Calculated properties

compound, case, method, remark, result
the reaction Ni(CO)4* → Ni(CO)3* + CO* on Ni-terminated δ-Ni2Si(100) (axes b < a < c) precovered with 7.6 H per nm², 1.05 nm² cell, harmonic transition-state theory on rev-vdW-DF2, "this method missed its lab check on clean surfaces' barriers; the barrier may be too high, as the path starts above the reactants' lowest state; the layer rearranges into a higher form than its reference, and a lower one may exist; may be too fast, as any rise to the separated fragments isn't counted", "log10 γ (reaction probability per gas-phase collision with the surface, no blocking by the layer, 300 °C) 0.0"
reaction RuCl2(CO)3* → RuCl2(CO)2* + CO* on Ru/Si-terminated CsCl-type RuSi(110) precovered with 6.2 CH3 per nm², supercell area of 0.97 nm², harmonic transition-state theory on r2SCAN+rVV10//rev-vdW-DF2, "the same calculation in rev-vdW-DF2 missed its lab check on clean surfaces' barriers; the surface itself rearranges; the layer rearranges into a higher form than its reference, and a lower one may exist; may be too fast, as any rise to the separated fragments isn't counted", "log10 γ (reaction probability per gas-phase collision with the surface, no blocking by the layer, 300 °C) 0.0"
I loss from adsorbed CH₃CH₂I to give C₂H₅* and I* on Ru(0001) after preadsorption of 1.9 C5H5 per nm², supercell area of 1.59 nm², harmonic transition-state theory on rev-vdW-DF2, this method missed its lab check on clean surfaces' barriers; any barrier to entering the layer is left out; further bonds break past the saddle, "log10 γ (reaction probability per gas-phase collision with the surface, no blocking by the layer, 300 °C) 0.0"
reaction Ru(Me-amd)2(CO)2* → Ru(Me-amd)2(CO)* + CO* on Al-terminated RuAl(100) precovered with 22.3 Ru per nm², "1.61 nm² cell, Me-amd: N,N'-dimethylacetamidinate", harmonic transition-state theory on RPBE//rev-vdW-DF2, "the program warned about an electronic state; the search may have missed a lower arrangement of the layer; may be too fast, as any rise to the separated fragments isn't counted", log₁₀ of the surface reaction probability per collision from the gas phase at 300 °C 0.0